Simulation summary

AlKTe2 (space group I4/mcm, No. 140) / PBEsol / ΔEf: -0.76 eV per atom
zincblende indium(III) phosphide / PBEsol / ΔEf: -0.22 eV per atom; vs experiment: formation enthalpy -88.7 kJ/mol (298 K)
alpha-gallia / PBEsol / ΔEf: -1.93 eV per atom; vs experiment: Ga2O3 (C2/m): formation enthalpy -1080 kJ/mol, or -2.23 eV/atom
Sn4Pt4S8Te3Se5 (space group Cm) / PBE+D3(BJ) / ΔEf: -0.35 eV per atom
Y2Hf2O7 (space group C2/m) / PBEsol / ΔEf: -3.60 eV per atom
PbSiGe10 (space group P1, No. 1) / SCAN / ΔEf: 0.21 eV per atom
AlHf3C (space group Cmcm, No. 63) / PET-OMAD-S (machine-learned potential) / ΔEf: -0.64 eV per atom
SnIn3 (space group I4/mmm, No. 139) / r²SCAN / ΔEf: 0.06 eV per atom
HgZnS2 (space group P3m1) / PBEsol / ΔEf: -0.46 eV per atom
Sb2Se3 (space group Pnma) / r²SCAN+D4 (remark: doubtful: it includes the strain energy of another functional's geometry) / ΔEf: -0.28 eV per atom; vs experiment: formation enthalpy -30.5 kcal/mol, or -0.265 eV/atom (298 K, high-temperature calorimetry)
Cs2H4AsPO8 (space group Pm) / MACE-MPA-0 (machine-learned potential) / ΔEf: -1.77 eV per atom
Al5As2Sb3 (space group I-4m2, No. 119) / PBE (remark: doubtful: it includes the strain energy of another functional's geometry) / ΔEf: -0.27 eV per atom
Ga2In5Al3As10 (space group Pm, No. 6) / SCAN (remark: doubtful: it includes the strain energy of another functional's geometry) / ΔEf: -0.40 eV per atom
TiHfS2Se2 (space group P2/m, No. 10), sheet, 1 monolayer / PBE+D3(BJ) / ΔEf: -1.27 eV per atom
WAsI (space group Pm) / LDA (remark: doubtful: it includes the strain energy of another functional's geometry) / ΔEf: 0.07 eV per atom
Mg3Be2O5 (space group Imm2, No. 44) / MACE-MPA-0+D3(BJ) (machine-learned potential) / ΔEf: -2.75 eV per atom
GaIn2AlSe4 (space group I222, No. 23) / PBEsol / ΔEf: -0.33 eV per atom
Fe3PtPd4Ni4 (space group Pm) / PBE / ΔEf: -0.08 eV per atom
ferroelectric sodium nitrite / MACE-MPA-0+D3(BJ) (machine-learned potential) / ΔEf: -1.09 eV per atom; vs experiment: formation enthalpy -359 kJ/mol (rhombic, 298 K)
Y2O3 (space group R-3c) / optB86b-vdW (remark: doubtful: it includes the strain energy of another functional's geometry) / ΔEf: -3.80 eV per atom; vs experiment: Y2O3 (C): formation enthalpy -1905.3 kJ/mol (298 K)
Bi2Sb2SeTe5 (space group Cm, No. 8) / SevenNet-l3i5+D3(BJ) (machine-learned potential) / ΔEf: -0.21 eV per atom
InTlCs2F6 (space group Fm-3m, No. 225) / PET-MAD-S 1.6 (machine-learned potential) / ΔEf: -2.80 eV per atom
Pb2CdMgO4 (space group I4mm, No. 107) / LDA (remark: doubtful: it includes the strain energy of another functional's geometry) / ΔEf: -1.49 eV per atom
Co3CrS4Br4, sheet / PET-OMat-S (machine-learned potential) / ΔEf: -0.55 eV per atom
Ga2Al2As3Sb (space group Pmm2, No. 25) / PBEsol / ΔEf: -0.28 eV per atom
InAgK2Cl6 (space group Fm-3m, No. 225) / LDA / ΔEf: -1.68 eV per atom
MoWNbS6 (space group Cm, No. 8) / PET-MAD-S 1.6 (machine-learned potential) (remark: doubtful: it includes the strain energy of another functional's geometry) / ΔEf: -1.05 eV per atom
Sn3GeO4 (space group P21, No. 4) / LDA (remark: doubtful: it includes the strain energy of another functional's geometry) / ΔEf: -1.37 eV per atom
BiV6Sb3 (space group R3m, No. 160) / optB86b-vdW (remark: doubtful: it includes the strain energy of another functional's geometry) / ΔEf: -0.06 eV per atom
GaAgNBr (space group R3m, No. 160) / LDA (remark: doubtful: it includes the strain energy of another functional's geometry) / ΔEf: -0.36 eV per atom
monoclinic InSe (space group C2/m) / PBE+D3(BJ) / ΔEf: -0.49 eV per atom; vs experiment: InSe (phase not stated): formation enthalpy -118 kJ/mol (298.15 K)
normal spinel Mg2SnO4 (space group Fd-3m) / PBE+D3 / ΔEf: -2.33 eV per atom